{"formula": "AlAg", "sg": "P3m1", "case": "lattice fixed to that of CoAl", "xc": "DFT (PBEsol)", "resistivity–mean free path product in the basal plane [10⁻¹⁶ Ω m²]": 11.55, "c-axis resistivity scaling figure of merit (ρ0λ) [10⁻¹⁶ Ω m²]": 11.09}
{"formula": "TiNb2N3", "sg": "I4/mmm", "xc": "DFT (PBEsol)", "resistivity–mean free path product in the basal plane [10⁻¹⁶ Ω m²]": 4.634, "c-axis resistivity scaling figure of merit (ρ0λ) [10⁻¹⁶ Ω m²]": 6.720, "Poisson's ratio νH in the Hill approximation": 0.275, "aggregate compressional wave velocity VP [km s⁻¹]": 8.562, "polycrystalline transverse sound velocity [km s⁻¹]": 4.769, "Debye characteristic temperature from elastic data [K]": 730.8}
{"formula": "PtAg", "sg": "P-6m2", "xc": "BLYP", "resistivity–mean free path product in the basal plane [10⁻¹⁶ Ω m²]": 7.652, "c-axis resistivity scaling figure of merit (ρ0λ) [10⁻¹⁶ Ω m²]": 14.63}
{"formula": "B11 CuTi", "case": "at p = 4 GPa", "xc": "DFT (PBE)", "resistivity–mean free path product in the basal plane [10⁻¹⁶ Ω m²]": 9.602, "c-axis resistivity scaling figure of merit (ρ0λ) [10⁻¹⁶ Ω m²]": 13.92}
{"formula": "Sr2N (strontium subnitride)", "sg": "R-3m", "xc": "DFT (PBEsol)", "resistivity–mean free path product in the basal plane [10⁻¹⁶ Ω m²]": 25.34, "c-axis resistivity scaling figure of merit (ρ0λ) [10⁻¹⁶ Ω m²]": 181.1}
{"formula": "InTl", "sg": "R-3m", "xc": "DFT (PBEsol)", "resistivity–mean free path product in the basal plane [10⁻¹⁶ Ω m²]": 8.515, "c-axis resistivity scaling figure of merit (ρ0λ) [10⁻¹⁶ Ω m²]": 8.367}
{"formula": "MoW2", "sg": "P-3m1", "case": "on the lattice of TiW2", "xc": "DFT (PBEsol)", "resistivity–mean free path product in the basal plane [10⁻¹⁶ Ω m²]": 7.439, "c-axis resistivity scaling figure of merit (ρ0λ) [10⁻¹⁶ Ω m²]": 7.310}
{"formula": "BiAg2", "sg": "R-3m", "xc": "DFT (PBEsol)", "resistivity–mean free path product in the basal plane [10⁻¹⁶ Ω m²]": 10.71, "c-axis resistivity scaling figure of merit (ρ0λ) [10⁻¹⁶ Ω m²]": 13.37}
{"formula": "BaLi2", "sg": "P6/mmm", "case": "on the lattice of BaAu2", "xc": "DFT (PBE)", "resistivity–mean free path product in the basal plane [10⁻¹⁶ Ω m²]": 15.29, "c-axis resistivity scaling figure of merit (ρ0λ) [10⁻¹⁶ Ω m²]": 26.26}
{"formula": "CuIr", "sg": "P4/mmm", "xc": "DFT-LDA", "resistivity–mean free path product in the basal plane [10⁻¹⁶ Ω m²]": 3.975, "c-axis resistivity scaling figure of merit (ρ0λ) [10⁻¹⁶ Ω m²]": 5.071}
{"formula": "CuNiSn", "sg": "I4/mmm", "xc": "DFT (PBE)", "resistivity–mean free path product in the basal plane [10⁻¹⁶ Ω m²]": 8.677, "c-axis resistivity scaling figure of merit (ρ0λ) [10⁻¹⁶ Ω m²]": 16.06, "Poisson's ratio νH in the Hill approximation": 0.338, "aggregate compressional wave velocity VP [km s⁻¹]": 4.477, "polycrystalline transverse sound velocity [km s⁻¹]": 2.217, "Debye characteristic temperature from elastic data [K]": 299.3}
{"formula": "TiAl (titanium aluminide)", "sg": "P4/mmm", "case": "lattice fixed to that of MnAl", "xc": "DFT (PBEsol)", "resistivity–mean free path product in the basal plane [10⁻¹⁶ Ω m²]": 6.570, "c-axis resistivity scaling figure of merit (ρ0λ) [10⁻¹⁶ Ω m²]": 9.695}